Computed values

When an isolated sheet of HfSSe (two layers, parallel, S over S) is calculated with LDA, the interlayer binding energy Eb of the two sheets is 0.206 J m⁻². We ran PBE on orthorhombic TiWO4 (Cmmm) (1 + 1 superlattice) and found that its density of states within about 0.4 eV of the Fermi energy is 0.566 states/eV per atom. We ran PBE+D3(BJ) on an isolated sheet of SnSSe (two layers, parallel, S over S) (remark: doubtful) and found that its ionization potential is 5.8 eV. We ran SevenNet-0+D3(BJ) (machine-learned potential) on a sheet of MoS2 (two layers, turned 180°, S over Mo) and found that its interlayer binding energy Eb of the two sheets is 0.533 J m⁻². We ran LDA on HfCl4 (P2/c) (remark: doubtful: it includes the strain energy of another functional's geometry) and found that its enthalpy of formation is -2.0 eV/atom. As measured, it has a formation enthalpy of -237 kcal/mol, or -2.06 eV/atom (298 K). We ran PBE on trigonal MnCdPI (P3m1) and found that its net magnetization is 1.0 Bohr magnetons per atom. When trigonal Y4AlGaN6 (P-3m1) (1 + 1 superlattice) is calculated with PET-OMAD-S (machine-learned potential), the V/N is 12 Å³/atom. When an isolated sheet of IrO2 is calculated with r²SCAN+rVV10 (remark: doubtful: it includes the strain energy of another functional's geometry), the enthalpy of formation is -0.6 eV/atom. We ran r²SCAN on tetragonal La4BiSbO4 (P4/nmm) (2 + 2 superlattice) and found that its enthalpy of formation is -3.0 eV/atom. When monoclinic TaNbTiCN2 (Pm) (1 + 1 superlattice) is calculated with TPSS, the density of states within about 0.4 eV of the Fermi energy is 0.429 states/eV per atom. We ran MACE-MPA-0 (machine-learned potential) on Mg2SnSiO6 (R3) and found that its C44 is 110.9 GPa, its highest zone-center phonon frequency of the computed cell is 743.4 cm⁻¹, its ν (Hill average) is 0.260, its aggregate compressional wave velocity VP is 8.379 km s⁻¹, its polycrystalline shear wave velocity is 4.770 km s⁻¹ and its θD^el is 730.5 K. We ran SevenNet-0 (machine-learned potential) on rhombohedral ScInGaAlO6 (R3) (1 + 1 superlattice) and found that its enthalpy of formation is -2.5 eV/atom.